At the HSE06 level, Rh substituting for Ta in ferroelectric LiTaO3 (R3c) (1 in 8) (remark: doubtful: it includes the strain energy of another functional's geometry) shows a substitution energy E_sub of 9.83 eV. According to LDA, rock-salt gallium telluride (1 1 0) (10.2 Å film) has a WF of 4.85 eV.